Computed values

cyclo-[CCHCHCHCH] on Si-terminated Mo$_{5}$Si$_{3}$(110); rev-vdW-DF2; net Bader charge on the adsorbate: -1.38 e; work function change on adsorption (one adsorbate per 1.01 nm²): -0.54 eV; highest harmonic wavenumber of the adsorbate: 3132 cm-1
free pair of neutral phosphorus and tin atoms, lowest state found, impact parameter b = 0, vs. E$_{cm}$; scalar-relativistic Hartree-Fock (remark: not checked against measurements); distance of closest approach (at 1000 eV): 0.562 Å; distance of closest approach (at 3000 eV): 0.3797 Å
Al at a (11-23)[1-100] STGB in hcp Ru, 1.21 solute atoms/nm²; r2SCAN (remark: this method missed its lab check); segregation energy from its most stable site in bulk Ru (negative if bound) (most stable site): -0.79 eV
added oxygen atom in amorphous Ti$_{42}$Si$_{8}$N$_{50}$, mean over cells, most stable site half filled in equilibrium with ideal triplet O2 gas; RPBE on rescaled r²SCAN geometries (remark: not checked against measurements; a learned potential made the glass); log10 of the gas pressure in bar (25 °C): -123.4; log10 of the gas pressure in bar (100 °C): -96.7; log10 of the gas pressure in bar (400 °C): -49.4
gaseous Sc(SH)3, name: tris(sulfanyl)scandium; binary-encounter-Bethe (BEB) theory on Hartree-Fock orbitals with an ωB97M-V threshold (remark: not checked against measurements; Hartree-Fock's electronic state may differ from DFT's); total electron-impact ionization cross section at 100 eV: 14.5 Å²; total electron-impact ionization cross section at 200 eV: 10.9 Å²; total electron-impact ionization cross section at 500 eV: 6.12 Å²; total electron-impact ionization cross section at 1000 eV: 3.65 Å²
TiI* + H* → Ti* + HI* on TiN(100) (mixed N/Ti termination); RPBE//rev-vdW-DF2 (remark: this method puts whole depositions too far uphill); reaction energy (each species adsorbed separately): 2.30 eV
substitutional B at the Ti site 4.7 Å below the Si-terminated C54-TiSi$_{2}$(111) surface, a < b < c setting, B relaxes off-site; r²SCAN+rVV10 on rescaled rev-vdW-DF2 geometries (remark: the same calculation in rev-vdW-DF2 missed its lab check on pure metals; the clean surface is partly reconstructed; metastable, as the impurity lies lower away from the site); substitution energy (B taken from gaseous BH3 minus 3/2 H2, Ti returned to solid Ti): 4.08 eV
decomposition Al(C$_{2}$H$_{5}$)Br$_{2}$* → Al(C$_{2}$H$_{5}$)Br* + Br* over Al-terminated γ-TiAl(110); harmonic transition-state theory on r²SCAN+rVV10//rev-vdW-DF2 (remark: the same calculation in rev-vdW-DF2 missed its lab check on barriers; the slab's lower magnetic state isn't used); log10 of the forward rate constant in s⁻¹ (200 °C): 11.3; log10 of the forward rate constant in s⁻¹ (300 °C): 11.5; log10 of the forward rate constant in s⁻¹ (400 °C): 11.6; log10 of the backward rate constant in s⁻¹ (300 °C, per site at unit coverages): 11.9; log10 of the reaction probability per collision from the gas (300 °C): 0.0